the aqueous cleavage of the Si-C bond of Si(CH2SiH3)(OH)2-CH2SiH3 (a cluster model of SiC or SiCO) by acid hydrolysis with H3O⁺ (3 further explicit waters, etchant at 1 mol/L, direct path with no adduct) was studied in r2SCAN-D4/SMD//B3LYP-D4 (remark: this method missed its lab check; the change with temperature is unreliable; a lower path may exist; probably too high, as the hydronium must stay beside the bond), where its log₁₀(k_TST/s⁻¹) per bond (80 °C, [etchant] = 1 M) equals -10.2 and its log₁₀(k_TST/s⁻¹) per bond (160 °C, [etchant] = 1 M) equals -7.5.

Within r2SCAN-D4/SMD//B3LYP-D4, neutral aqueous hydrolysis of SiH3–SnH3 (a cluster mimicking SiGeSn) at the Si–Sn bond (3 additional explicit water molecules, pure water, direct pathway without an adduct) (remark: this method missed its lab check; the change with temperature is unreliable) is found to have a log10 k (Eyring, per bond, k in s⁻¹, 80 °C, pure water) of 1.9 and a log10 k (Eyring, per bond, k in s⁻¹, 160 °C, pure water) of 2.8.

Within LC-ωPBE-D3(BJ)/SMD//B3LYP-D4, the reaction in water of the OH⁻ anion with the silicon nitride model compound Si(NH2)2F-NHSiH3 to break the Si–N bond (2 added explicit waters, c(etchant) = 1 mol/L, along the associative path) (remark: this method missed its lab check; the change with temperature is unreliable; ωB97M-V's Si-N barriers are far below those from measured etch rates) is found to have a log₁₀(k_TST/s⁻¹) per bond (80 °C, [etchant] = 1 M) of 2.9.

Within PBE0-D3(BJ)/SMD//B3LYP-D4, Ga–Sb bond scission in Ga(OH)2(H2O)-SbH2, a molecular model of GaSb, via acidic hydrolysis with H3O⁺ in water (explicit solvation by 3 extra waters, 1 molar etchant, hydrolytic mechanism) (remark: this method missed its lab check; the change with temperature is unreliable; the metal has fewer neighbors than in many solids, so may react far more easily than its film; the metal may hold too few waters; ωB97M-V's barriers on metals are below measured ones) is found to have a log₁₀(k_TST/s⁻¹) per bond (80 °C, [etchant] = 1 M) of -0.1 and a log₁₀(k_TST/s⁻¹) per bond (160 °C, [etchant] = 1 M) of 1.3.

the aqueous cleavage of the Ti-O bond of Ti(OH)3-OTi(OH)3 (a cluster model of TiO2) by water (helped by NH3) (3 further explicit waters, etchant at 1 mol/L, hydrolysis) was studied in r2SCAN-D4/SMD//B3LYP-D4 (remark: this method missed its lab check; the change with temperature is unreliable; the metal has fewer neighbors than in many solids, so may react far more easily than its film; the metal may hold too few waters; ωB97M-V's barriers on metals are below measured ones; forms with a further bridge, which can be much lower, were left out), where its log₁₀(k_TST/s⁻¹) per bond (80 °C, [etchant] = 1 M) equals 6.7.

the neutral aqueous hydrolysis of Si(SiH3)3-H (a molecular model of silicon) at the Si–H bond (neat H₂O, associative path, 3 added explicit H₂O) was studied in PBE0-D3(BJ)/SMD//B3LYP-D4 (remark: this method missed its lab check; the change with temperature is unreliable), where its log10 k (Eyring, per bond, k in s⁻¹, 80 °C, pure water) equals -7.9 and its log10 k (Eyring, per bond, k in s⁻¹, 160 °C, pure water) equals -5.6.

Within LC-ωPBE-D3(BJ)/SMD//B3LYP-D4, aqueous In-Sb scission with H3PO4 as the etching species (InCl2(H2O)-SbH2 cluster for InSb) (3 additional explicit water molecules, 1 M etchant, pathway in which the metal first binds the incoming group) (remark: this method missed its lab check; the change with temperature is unreliable; the metal has fewer neighbors than in many solids, so may react far more easily than its film; the metal may hold too few waters; ωB97M-V's barriers on metals are below measured ones) is found to have a log₁₀(k_TST/s⁻¹) per bond (80 °C, [etchant] = 1 M) of 0.2 and a log₁₀(k_TST/s⁻¹) per bond (160 °C, [etchant] = 1 M) of 0.6.

Ga–N bond cleavage in [Ga(OH)3–NH2]⁻ (a cluster model of GaN in alkaline solution) by aqueous HF2⁻ (3 additional explicit water molecules, 1 M etchant, pathway in which the metal first binds the incoming group) was studied in PBE0-D3(BJ)/SMD//B3LYP-D4 (remark: this method missed its lab check; the change with temperature is unreliable; continuum solvation is poor at so high a charge; the metal has fewer neighbors than in many solids, so may react far more easily than its film; the metal may hold too few waters; ωB97M-V's barriers on metals are below measured ones), where its log₁₀(k_TST/s⁻¹) per bond (80 °C, [etchant] = 1 M) equals 10.2.

Within r2SCAN-D4/SMD//B3LYP-D4, the Si–N scission of a water-solvated silicon nitride cluster (Si(OH)3-NHSiH3) by H3PO4 in combination with the H3O⁺ cation (associative route in 1 M pre-associated etchant with 3 extra explicit solvent waters) (remark: this method missed its lab check; the change with temperature is unreliable; ωB97M-V's Si-N barriers are far below those from measured etch rates) is found to have a lg(k/s⁻¹) per bond from Eyring theory at 80 °C and c(preassociated etchant) = 1 mol/L of 7.3 and a lg(k/s⁻¹) per bond from Eyring theory at 160 °C and c(preassociated etchant) = 1 mol/L of 6.3.

Within r2SCAN-D4/SMD//B3LYP-D4, the aqueous cleavage of the Si-Cl bond of SiH2(SiH3)-Cl (a cluster model of silicon after a halogen's etch) by water (helped by HF) (3 further explicit waters, etchant at 1 mol/L, associative path) (remark: this method missed its lab check; the change with temperature is unreliable; rough, as its top isn't a saddle) is found to have a log₁₀(k_TST/s⁻¹) per bond (80 °C, [etchant] = 1 M) of 6.4.

Within ωB97M-V/C-PCM//B3LYP-D4, aqueous Ge-H bond hydrolysis in GeH2(GeH3)-H (a Ge model cluster) (3 additional explicit water molecules, pure water, direct pathway without an adduct) (remark: this method missed its lab check; the change with temperature is unreliable; ωB97M-V's barriers for Ge and SiGe are far above those from measured etch rates) is found to have a log10 k (Eyring, per bond, k in s⁻¹, 80 °C, pure water) of -18.1 and a log10 k (Eyring, per bond, k in s⁻¹, 160 °C, pure water) of -13.9.

Within r2SCAN-D4/SMD//B3LYP-D4, ZrO2 etching in water (cluster Zr(OH)3-OZr(OH)3, Zr-O bond broken by 2 HF) (via initial addition of the incoming ligand to the metal, 1 M etchant as a preformed complex, 3 added explicit waters) (remark: this method missed its lab check; the change with temperature is unreliable; the metal has fewer neighbors than in many solids, so may react far more easily than its film; the metal may hold too few waters; ωB97M-V's barriers on metals are below measured ones; forms with a further bridge, which can be much lower, were left out) is found to have a lg(k/s⁻¹) per bond from Eyring theory at 80 °C and c(preassociated etchant) = 1 mol/L of 6.0.